Calculated properties

r²SCAN+rVV10 with HSE06 band edges gives a P-4m2 InGaP2(112) [zincblende (110)]/I41/amd ScVO4(101) heterostructure a ΔEv (InGaP2 relative to ScVO4) of 3.05 eV and a ΔEc (InGaP2 relative to ScVO4) of 0.690 eV.

r²SCAN+rVV10 gives P63/mmc Tb(0001) on P63/mmc Ho(0001) a work of separation (WoS) of 2.55 J/m², a shortest interfacial contact distance of 3.49 angstrom and a contact potential across the interface of 0.0105 eV.

r²SCAN predicts that monoclinic La4Al6O15 (space group #15) has a mass density of 4.71 g cm⁻³, a signed distance to the hull of all other phases (positive above) of 113 meV/atom and a cohesion energy of 6.64 eV/atom.

r²SCAN+rVV10 predicts that a film of Fm-3m TiN(100) on F-43m BP(100) has a shortest interfacial contact distance of 1.46 angstrom and an interface dipole Δ of -1.84 eV.

r²SCAN+rVV10 gives a film of Pbam Y4C5(110) on P-1 Ca2V2O7(101) a shortest interfacial contact distance of 2.25 angstrom and an interface dipole Δ of 0.0976 eV.

r²SCAN+rVV10 gives P42/mmc PtS(110) on Immm CsO(011) a work of separation (WoS) of 0.821 J/m², a shortest interfacial contact distance of 2.14 angstrom and an interface dipole Δ of 4.02 eV.

r²SCAN+rVV10 predicts that a film of P-3m1 AgScSe2(0001) on R-3m YOF(0001), fit 2 has a work of separation (WoS) of 0.504 J/m², a shortest interfacial contact distance of 2.68 angstrom and an interface dipole Δ of -0.0339 eV.

r²SCAN+rVV10 gives a film of Pmc21 ScAlN2(010) [wurtzite (10-10)] on R-3c Al2O3(01-12) a work of separation (WoS) of 2.22 J/m², a shortest interfacial contact distance of 2.05 angstrom and an interface dipole Δ of -1.68 eV.

HSE06 + spin-orbit coupling predicts that the Si/Si1−xGex (x = 0.28125) heterojunction, (110) orientation, at the in-plane lattice constant of Si0.4375Ge0.5625 has a ΔEc (Si0.71875Ge0.28125 relative to Si) of 0.164 eV, a ΔEv (Si relative to Si0.71875Ge0.28125) of -0.144 eV, a calculated Eg(Si) of 0.955 eV and a calculated Eg(Si0.71875Ge0.28125) of 0.976 eV.

r²SCAN predicts that NbSn2 (space group Fddd) has a shear modulus G of 49 GPa and a Young's modulus E of 128 GPa.

r²SCAN+rVV10 predicts that a film of Pm-3m HoMg(110) on Ia-3 Pr2O3(110) has a shortest interfacial contact distance of 2.05 angstrom and an interface dipole Δ of 2.72 eV.

r²SCAN+rVV10 predicts that a film of P63mc CdSe(10-10) on P43212 Y2Ge2O7(100) has a work of separation (WoS) of 1.04 J/m², a shortest interfacial contact distance of 2.18 angstrom and an interface dipole Δ of -0.0329 eV.